PBEsol gives HfMoGe (hafnium molybdenum germanide) in Pnma (-1% biaxial strain in the (010) plane) a wavenumber of the lowest-lying optical phonon at the Brillouin zone centre (negative if imaginary) of 86.11 cm-1.